Computed values

Calculations on D019 Ir3Mo (under biaxial strain of -1.2% in the (11-20) plane) with GGA-PBEsol yield an electronic DOS in a window of about ±0.2 eV centered on the Fermi energy of 0.571 states/eV per atom, a strain energy Es of 9.888 meV atom⁻¹ and a mean in-plane stress (negative in compression) of -9.529 GPa.
Calculations on D019 WCo3 (P63/mmc) (-2% biaxial strain in the (0001) plane) with GGA-PBEsol yield an electronic DOS in a window of about ±0.2 eV centered on the Fermi energy of 0.816 states/eV per atom, a near-EF spin polarization of 0.24 %, a highest spin moment of any atom of 0.265 Bohr magnetons, a strain energy Es of 19.23 meV atom⁻¹ and a mean in-plane stress (negative in compression) of -14.27 GPa.
Calculations on BaSrMg4 (Imm2) with TM yield an electronic DOS in a window of about ±0.2 eV centered on the Fermi energy of 0.883 states/eV per atom.
With r²SCAN, we obtain for SnGaAu (No. 216) an electronic DOS in a window of about ±0.2 eV centered on the Fermi energy of 0.312 states/eV per atom, an average Fermi velocity of 11.22 10⁵ m/s, an intraband plasma frequency ωp (isotropic average) of 6.988 eV and a direction-averaged ρλ of 12.14 10⁻¹⁶ Ω m².
With GGA-PBEsol, we obtain for NbErSi (No. 129) an electronic DOS in a window of about ±0.2 eV centered on the Fermi energy of 3.036 states/eV per atom, a near-EF spin polarization of -78.21 % and a highest spin moment of any atom of 2.514 Bohr magnetons.
Calculations on PtMg3Si3Ge2 (No. 189) (at the lattice parameters of Mg3PtGa3Ge2) with GGA-PBEsol yield an electronic DOS in a window of about ±0.2 eV centered on the Fermi energy of 0.336 states/eV per atom.
Calculations on Co2Ru3Ta (No. 187) with r2SCAN+rVV10 yield an electronic DOS in a window of about ±0.2 eV centered on the Fermi energy of 1.089 states/eV per atom, a near-EF spin polarization of -0.33 % and a highest spin moment of any atom of 1.786 Bohr magnetons.
Calculations on Al2Cr3Ti (No. 123) with r²SCAN (remark: doubtful) yield an electronic DOS in a window of about ±0.2 eV centered on the Fermi energy of 0.527 states/eV per atom, a near-EF spin polarization of -70.31 %, a Hill-averaged shear modulus GH of 95.58 GPa, an E_Hill of 227.7 GPa, a c11 of 211.2 GPa and a c12 of 75.89 GPa.
With r²SCAN, we obtain for antiperovskite InMn3N (No. 221) an electronic DOS in a window of about ±0.2 eV centered on the Fermi energy of 0.618 states/eV per atom, a near-EF spin polarization of -30.61 % and a highest spin moment of any atom of 3.338 Bohr magnetons.
Calculations on Al2AgAuTi2 (No. 187) with LDA yield an electronic DOS in a window of about ±0.2 eV centered on the Fermi energy of 0.923 states/eV per atom.
With GGA-PBEsol, we obtain for Co2HfSi2 (I4/mmm) an electronic DOS in a window of about ±0.2 eV centered on the Fermi energy of 0.503 states/eV per atom, an intraband plasma frequency ωp (isotropic average) of 4.497 eV, an in-plane Drude plasma frequency of 3.745 eV, an intraband plasma frequency ωp (E ∥ c) of 5.711 eV, a direction-averaged ρλ of 12.12 10⁻¹⁶ Ω m² and an ab-plane ρ × λ of 16.14 10⁻¹⁶ Ω m².
With BLYP, we obtain for PdNb8 (No. 139) an electronic DOS in a window of about ±0.2 eV centered on the Fermi energy of 0.922 states/eV per atom.
Calculations on BiHfTi2 (No. 123) with WC yield an electronic DOS in a window of about ±0.2 eV centered on the Fermi energy of 1.194 states/eV per atom and an average Fermi velocity of 2.243 10⁵ m/s.
Calculations on Zn2CuNb (No. 123) with LDA yield an electronic DOS in a window of about ±0.2 eV centered on the Fermi energy of 0.372 states/eV per atom and an average Fermi velocity of 6.674 10⁵ m/s.
With HSE, we obtain for La2Au4Zn2GaSn (C222) an electronic DOS in a window of about ±0.2 eV centered on the Fermi energy of 0.449 states/eV per atom.
With GAM, we obtain for C54 TiGe2 (No. 70) an electronic DOS in a window of about ±0.2 eV centered on the Fermi energy of 0.384 states/eV per atom.
Calculations on Ti2Te (No. 194) with r²SCAN yield an electronic DOS in a window of about ±0.2 eV centered on the Fermi energy of 0.720 states/eV per atom.
With HSE, we obtain for MoSi2 (No. 123) (at the lattice parameters of FeSi2) an electronic DOS in a window of about ±0.2 eV centered on the Fermi energy of 0.416 states/eV per atom and an average Fermi velocity of 5.101 10⁵ m/s.
With HSE, we obtain for InSc2Hf (P4/mmm) an electronic DOS in a window of about ±0.2 eV centered on the Fermi energy of 0.775 states/eV per atom and an average Fermi velocity of 3.820 10⁵ m/s.
With r²SCAN, we obtain for ZrTaAlC (P63mc) (on the lattice of TiTaAlC) an electronic DOS in a window of about ±0.2 eV centered on the Fermi energy of 0.287 states/eV per atom.
With r2SCAN+SOC, we obtain for AuNi (Pm-3m) an electronic DOS in a window of about ±0.2 eV centered on the Fermi energy of 1.180 states/eV per atom.
Calculations on TaZrN (P4/nmm) (on the lattice of TaMoN) with BLYP yield an electronic DOS in a window of about ±0.2 eV centered on the Fermi energy of 0.659 states/eV per atom.
With rMS-RPBEl, we obtain for Ni5V (No. 216) an electronic DOS in a window of about ±0.2 eV centered on the Fermi energy of 0.779 states/eV per atom.
With HSE, we obtain for SnZn (No. 221) an electronic DOS in a window of about ±0.2 eV centered on the Fermi energy of 0.407 states/eV per atom and an average Fermi velocity of 15.17 10⁵ m/s.
Calculations on Ag2Cu3Al2 (C2/m) with HSE12 yield an electronic DOS in a window of about ±0.2 eV centered on the Fermi energy of 0.212 states/eV per atom.
With rVV10, we obtain for MoNbSe3Te (No. 156) (remark: doubtful: two programs disagree under rVV10) an electronic DOS in a window of about ±0.2 eV centered on the Fermi energy of 0.491 states/eV per atom and a highest spin moment of any atom of 0.327 Bohr magnetons.
Calculations on RuNi8 (I4/mmm) with r²SCAN yield an electronic DOS in a window of about ±0.2 eV centered on the Fermi energy of 0.861 states/eV per atom, a near-EF spin polarization of -56.50 % and a highest spin moment of any atom of 1.614 Bohr magnetons.
With r²SCAN, we obtain for ZnLa (No. 221) (at the lattice parameters of LuZn) an electronic DOS in a window of about ±0.2 eV centered on the Fermi energy of 0.812 states/eV per atom and an average Fermi velocity of 5.710 10⁵ m/s.
With OFR2, we obtain for CrTa3 (No. 123) an electronic DOS in a window of about ±0.2 eV centered on the Fermi energy of 1.299 states/eV per atom and an average Fermi velocity of 4.567 10⁵ m/s.
Calculations on W3Mo (Ama2) with TPSS (remark: doubtful) yield an electronic DOS in a window of about ±0.2 eV centered on the Fermi energy of 0.359 states/eV per atom.
With optB88-vdW, we obtain for Au5Ta (No. 65) an electronic DOS in a window of about ±0.2 eV centered on the Fermi energy of 0.724 states/eV per atom.
With LDA, we obtain for A15 SnNb3 (No. 223) (uniaxially strained by +1.6% along [001]) an electronic DOS in a window of about ±0.2 eV centered on the Fermi energy of 1.336 states/eV per atom.